TPSS run on Au3AgO2 (No. 166), +0.75% isotropic strain within the (0001) plane finished: hole effective mass (harmonic mean over directions) = 0.355 m₀, energy difference ΔE with respect to the unstrained lattice = 0.289 meV/atom, average of the two in-plane principal stresses (tension taken as positive) = 0.396 GPa
PBE run on ZrSi5C6 (No. 146) finished: hole effective mass (harmonic mean over directions) = 1.107 m₀
r2SCAN+D4 run on Al5PAs4 (Cm), on the lattice of Ga5PAs4 finished: hole effective mass (harmonic mean over directions) = 0.292 m₀
PBEsol run on HfZrS4, sheet finished: hole effective mass (harmonic mean over directions) = 0.238 m₀